DFT results

## C at the Σ11 (113)[1-10] symmetric tilt grain boundary in fcc Cu, 1.18 solute atoms per nm²
RPBE results
remark: the same calculation in r2SCAN missed its lab check
energy change on moving the solute from its most stable bulk Cu site to the most stable segregation site (negative if bound): -0.54 eV